- elemental fluorine (I4/m), at 4 GPa: r²SCAN+D3(BJ) lattice constant a 8.331 Å, lattice constant c 2.706 Å, density 2.688 g/cm³, mean distance to the nearest neighbour 1.416 Å, shortest distance from F to its first shell of neighbours 1.416 Å, longest distance from F to its first shell of neighbours 1.416 Å [experiment: F2 (solid) at ambient pressure: density 1.9 g/cm³]
- SrAgAs (P-6m2): LDA density of states within about 0.2 eV of the Fermi level 0.179 states/eV per atom, mean Fermi velocity 3.750 10⁵ m/s
- ordered Hf0.5Zr0.5Cr2 (P-3m1): PBEsol volume 14.5 Å³ per atom
- Sc3C2Ge (P63/mmc), (11-20) plane strained biaxially by -0.75%: MACE-MPA-0 (machine-learned potential) energy relative to the unstrained cell 1.228 meV/atom, mean in-plane stress, positive in tension -1.722 GPa
- Zr4Pt2NiPd (Pm), (001) plane strained biaxially by +1.6%: PET-MAD-S 1.6 (machine-learned potential) volume 18.7 Å³ per atom
- lutetium(III) iodide (P63/m), strained +3.6% in shear between [0001] and [11-20]: rev-vdW-DF2 (remark: doubtful: the differences between the cells may be largely numerical noise or rounding) mean electron mass 0.76 electron masses
- 15R-SiC (R3m), +1.6% uniaxial strain along [1-100], other dimensions held: GFN1-xTB (tight binding) mean electron mass 0.56 electron masses [experiment: unstrained SiC (15R, R3m): electron mass 1 m_e]
- CrGaB2O6 (R-3), spins up-up-down: LDA net moment 0.10 μB per atom
- TiCrNb16 (C2/m): PBEsol volume 17.0 Å³ per atom
- TiNb2 (Cmcm), -1% biaxial strain in the (100) plane: r2SCAN density of states within about 0.2 eV of the Fermi level 1.370 states/eV per atom, energy relative to the unstrained cell 2.072 meV/atom, mean in-plane stress, positive in tension -1.916 GPa
- Ta2NbSiC4 (P3m1): PBEsol+DMFT largest lasting moment of a d shell in the paramagnet 0.074 μB, largest instantaneous moment of a d shell 1.646 μB, mass enhancement of the quasiparticles 1.023
- TiTaGe (P4/nmm): PBEsol volume 16.7 Å³ per atom